First-principles data

Q: What does r2SCAN on HSE06 geometries give for titanium replacing boron in BN (F-43m) (charge 0, spin 1/2, about D2d symmetry, nucleus: B with 4 N at 1.56 Å, 3.62 Å from the atom with the most spin, mean of 2 alike)?
A: The quadrupole coupling eQVzz/h of ¹¹B is -0.05 MHz and the net spin on the atom (in its Voronoi cell) is 0.000 electrons.

Task: estimate the HSE06 result for a defect pair of boron replacing gallium and iron replacing gallium in alpha-GaN (charge 0, spin 5/2, about C1 symmetry, nucleus: B with 4 N at 1.65 to 1.68 Å, part of the defect, 3.12 Å from the atom with the most spin).
Answer: quadrupole coupling eQVzz/h of ¹¹B 0.13 MHz, net spin on the atom (in its Voronoi cell) 0.009 electrons, net s spin on the atom (in its PAW sphere) 0.001 electrons and net p spin on the atom (in its PAW sphere) 0.003 electrons

Task: estimate the r2SCAN on HSE06 geometries result for a defect pair of boron replacing carbon and boron replacing silicon in 3C-SiC (F-43m) (3C polytype, charge +1, spin 1/2, about Cs symmetry, nucleus: B with 3 C at 1.64 Å, part of the defect, 2.51 Å from the atom with the most spin) (remark: probably depends on the cell's size).
Answer: quadrupole coupling eQVzz/h of ¹¹B 3.80 MHz and net spin on the atom (in its Voronoi cell) 0.003 electrons

Task: estimate the HSE06 result for a defect pair of boron replacing silicon and boron replacing silicon in sinoite (Si<sub>2</sub>N<sub>2</sub>O) (charge -1, spin 1/2, about C1 symmetry, nucleus: B with 1 O at 1.46 Å and 3 N at 1.55 to 1.68 Å, part of the defect, 1.68 Å from the atom with the most spin).
Answer: quadrupole coupling eQVzz/h of ¹¹B 0.80 MHz, field-gradient asymmetry η 0.69, net spin on the atom (in its Voronoi cell) -0.011 electrons, net s spin on the atom (in its PAW sphere) -0.004 electrons and net p spin on the atom (in its PAW sphere) -0.013 electrons

Q: What does r2SCAN on HSE06 geometries give for B on Si's site next to Hf on Si's site in β-Si3N4 (P63/m) (charge 0, spin 1/2, about Cs symmetry, nucleus: B with 4 N at 1.56 to 1.69 Å, part of the defect, 1.59 Å from the atom with the most spin)?
A: The quadrupole coupling eQVzz/h of ¹¹B is -0.81 MHz and the net spin on the atom (in its Voronoi cell) is -0.013 electrons.